Compound	Symmetry	System	Functional	Result
orthorhombic MnFeNaO4	Imma	uniaxial strain ε = +1.5% along [001]	DFT (PBE)	magnetization M 0.26 μB per atom
orthorhombic VTaO5	Pmn21	using the TaNbO5 cell parameters	SCAN	me* 6.95 m₀